Simulation summary

Crystal & Symmetry & Case & Functional & Remark & Result \\
\hline
triclinic Cu$_{4}$P$_{4}$As$_{7}$N & P1, No. 1 & - & PET-MAD-S 1.6 (machine-learned potential) & - & incompressibility 80 GPa \\
tetragonal V$_{6}$MnCo & P4/mmm, No. 123 & $\mathrm{H_{i}}^{0}$ defect, 32 atoms per supercell & hybrid DFT (HSE06) & - & D(E) averaged from about 0.4 eV below to about 0.4 eV above E$_{F}$ 0.583 states/eV per atom \\
YbHg & Pm-3m & - & DFT (r2SCAN) & doubtful: the average over energy may be far from the value at the Fermi level itself, and can even change the other way & D(E) averaged from about 0.4 eV below to about 0.4 eV above E$_{F}$ 4.989 states/eV per atom \\
rhombohedral Ga$_{4}$Al$_{3}$Sb$_{7}$ & R3, No. 146 & $\mathrm{V_{Al}}^{0}$ defect, 28-atom simulation cell, with respect to the elemental phases & DFT-PBEsol & - & E$_{f}$ 2.25 eV \\
Al3PAs2 & Imm2 & - & DFT (r2SCAN) & - & formation enthalpy -0.67 eV per atom \\
TiS & P-6m2 & O substituting for S, 1 in 18 & hybrid DFT (HSE06) & - & D(E) averaged from about 0.4 eV below to about 0.4 eV above E$_{F}$ 0.131 states/eV per atom \\
GaSF & - & free-standing 2D crystal & DFT-PBEsol & - & CBM depth below vacuum 4.70 eV \\
cubic Ba$_{2}$PoMnO$_{6}$ (110) surface & Fm-3m, No. 225 & 8.7 Å thick film & r²SCAN+rVV10 & not the ground state & largest local magnetic moment (spin contribution) 3.551 μB \\
BaSrPdAl & R3m & neutral Ba-on-Sr antisite, 28-atom cell & hybrid DFT (HSE06) & - & D(E) averaged from about 0.4 eV below to about 0.4 eV above E$_{F}$ 0.759 states/eV per atom \\
Ti2C & Fd-3m & Ba substituting for Ti, 12.5% Ba & r²SCAN+rVV10 & - & D(E) averaged from about 0.4 eV below to about 0.4 eV above E$_{F}$ 0.622 states/eV per atom \\
trigonal ordered Na$_{0.5}$Li$_{0.5}$CaInF$_{6}$ & P3, No. 143 & - & DFT (r2SCAN) & - & volume per atom 11.3 A^3/atom \\
tetragonal CaMg$_{14}$Hf & P4/mmm, No. 123 & $\mathrm{V_{Mg}}^{0}$ defect (site 2 of 5), 32 atoms per supercell & DFT-PBEsol & - & D(E) averaged from about 0.4 eV below to about 0.4 eV above E$_{F}$ 0.596 states/eV per atom \\
Zr3Co2Ga4 & C2/m & (110) surface, 14.9 Å film & r²SCAN+rVV10 & - & computed bandgap energy 0.00 eV \\
monoclinic Cu$_{2}$HgSiSTe$_{3}$ & Cm, No. 8 & $\mathrm{As_{Te}}$ defect (site 1 of 2), substituted fraction x = 1/12 & DFT (r2SCAN) & - & energy of substitution 0.50 eV \\
Ag2InSnTe4 & I-42m & Ti substituting for Sn, 1 in 4 & r²SCAN+rVV10 & - & energy of substitution -1.28 eV \\
rhombohedral Ba$_{2}$PtAl$_{2}$ (11-20) surface & R-3m, No. 166 & 6.4 Å thick film & hybrid DFT (HSE06) & - & D(E) averaged from about 0.2 eV below to about 0.2 eV above E$_{F}$ 0.687 states/eV per atom \\